Simulation summary

Within r2SCAN+rVV10, the reaction [C5H7O2]* + Mo(cht)(CO)3 → [C5H7O2]Mo(cht)(CO)2* + CO (Mo(cht)(CO)3 = tricarbonyl(cycloheptatriene)molybdenum) at a full inhibitor layer of acetylacetone (enol) (bound by Hacac + NH2* → C5H7O2* + NH3; 3.4 per nm²) on amorphous Si$_{3}$N$_{4}$, surface groups: 4.3 NH$_{2}$/nm² + 4.3 NH/nm² (in-plane cell area 1.16 nm²) (remark: an unconfirmed saddle; one patch of a glass that a learned potential made; the slab has a lower form) is found to have a Bader charge of the reacting O atom at the transition state of -1.21 e, a Bader charge of the reacting Mo atom at the transition state of 1.48 e and a Bader charge of the reacting C atom at the transition state of 1.00 e.

Within r²SCAN, Cu diffusion via vacancies in N$_{3}$Nb$_{4}$ (I4/mmm, #139) (on the Nb sublattice, in a pair with one Nb vacancy) (remark: not checked against measurements; activation energies built on it missed their lab check) is found to have a migration barrier within the (001) plane of 3.66 eV, an upper bound on the migration barrier for three-dimensional diffusion of 4.03 eV and a highest transition-state energy among the impurity hops, referenced to the ground-state impurity–vacancy complex of 0.92 eV.

Within HSE06, an O vacancy with added S near the interface of amorphous HfO2 on amorphous InGaZn4O7 (0.6 Å into the amorphous InGaZn4O7 from interface 1) (remark: one site in one model) is found to have an integrated spin density in charge state +4 of 0.00 μB, a closest-neighbor bond length of the S atom, to O, charge state +4 of 1.598 Å and an atomic charge of S in the intrinsic atomic orbital basis, charge state +4 of 0.96 e.

the gas-phase dissociation Si(tBu)Cl3 → Si(tBu)Cl2 + Cl was studied in r2SCAN-D4//ωB97X-D3(BJ) (remark: not checked against measurements), where its bond dissociation energy (BDE) at 0 K equals 4.67 eV.

a bilayer of H-WSTe (S-W-Te from the bottom) on MoSe2 in AbA BcB stacking (stacking order: bottom → top, anions: uppercase, in-plane lattices: strained to match) was studied in LDA (remark: not checked against measurements), where its VBM energy with the top-side vacuum level set to zero equals -3.818 eV and its CBM energy referenced to the top-surface vacuum level equals -3.317 eV.

Within HSE06, F$_{O}$ in anatase O$_{2}$Ti (I4$_{1}$/amd, #141) (ground-state structure at each charge state q) (remark: not checked against measurements) is found to have a minimum eigenvalue of the elastic dipole tensor P(q = +1), electron chemical potential at the VBM (positive for a defect that expands the host) of 2.3 eV, a middle eigenvalue of the elastic dipole tensor, charge state +1, E$_{F}$ at the valence band maximum (positive for lattice expansion) of 2.8 eV and a largest principal value of the elastic dipole tensor in charge state +1 with the Fermi level at the VBM (positive for lattice expansion) of 3.0 eV.

HfSiW (Pnma, #62) (r²SCAN meta-GGA geometry, axes labelled c, a, b from longest to shortest) was studied in HSE06, where its ⟨v$_{F}$⟩ equals 5.31 ×10⁵ m/s.

P$_{Al}$ in wurtzite AlN (P6$_{3}$mc, #186) (charge -1, spin 1/2, about Cs symmetry, nucleus: Al with 4 N at 1.88 to 1.90 Å, 5.03 Å from the atom with the most spin, mean of 2 alike) was studied in HSE06 (remark: this charge is never the stable one), where its ²⁷Al nuclear quadrupole coupling constant (NQCC) equals 1.60 MHz, its asymmetry parameter η equals 0.48, its Voronoi atomic spin population ρ equals 0.003 electrons, its atomic s spin population ρ$_{s}$ (PAW sphere) equals 0.001 electrons and its l = 1 component of the spin population in the atom's PAW sphere equals 0.001 electrons.

Within LAK on r2SCAN+rVV10 geometries, Nb-substituted 2H-MoSe$_{2}$ (P63/mmc, 4.17% of Mo replaced, N_Nb = 6.7×10²⁰ cm⁻³) (layered bulk, neutral dopants in a periodic supercell, undoped r2SCAN+rVV10 lattice parameters, without SOC) (remark: not checked against measurements) is found to have a carrier group velocity at the Fermi surface divided by that of the pristine host band, corrected for the array's zone folding of 0.95, a band-unfolding weight on the Fermi surface of 81 %, a Nb character of the band at the Fermi surface of 5.9 % and a wavefunction weight of the undoped band on the replaced atom at k$_{F}$ of 3.2 %.

one cesium atom on an unsupported 1H-MoS$_{2}$ monolayer with two neighbouring sulfur vacancies on the upper side (as adsorbed, incident from above) was studied in r2SCAN+rVV10 (remark: this method missed its lab check), where its height above the mid-plane of the sheet equals 3.72 Å.

a Si dangling bond (backed by three N) near the interface of Si3N4 on the polar faces of Al0.25Ga0.75N (1.0 Å into the amorphous Si3N4 from interface 2, the N face, (000-1), of Al0.25Ga0.75N against Si3N4, total charge 0, reaction: Si-H → bare Si + H on a nearby anion) was studied in r²SCAN (remark: one path at one site in one model; a route with other bond changes is lower; only H's modes are counted; not checked against measurements), where its ZPE correction to E$_{a}$,fwd with ordinary hydrogen (protium) equals -0.076 eV, its zero-point energy correction to the forward activation energy, with deuterium equals -0.054 eV, its ΔE$_{ZPE}$,rev (H) equals -0.147 eV, its ΔZPE of the reverse barrier with deuterium equals -0.104 eV, its reaction ZPE change, products minus reactants, with ¹H equals 0.072 eV and its ZPE correction to ΔE$_{rxn}$ with D in place of H equals 0.051 eV.

The V$_{O}$–V$_{O}$ center in A-type La$_{2}$O$_{3}$ (charge -2, spin 1, on the O site with 6 La at a mean 2.73 Å and the O site with 4 La at a mean 2.39 Å, about Cs symmetry, nucleus: La with 6 O at 2.38 to 2.85 Å, 3.69 Å from the atom with the most spin) was studied in HSE06 (remark: hardly checked against measurements for such a metal; the orbital term is left out, and may be large; the isotropic part lacks core polarization), where its ¹³⁹La A-tensor principal component (smallest in magnitude) equals -30.8 MHz, its intermediate-magnitude principal value of the HFC tensor A(¹³⁹La) equals -40.6 MHz and its largest-magnitude principal value of the ¹³⁹La hyperfine tensor equals -43.1 MHz.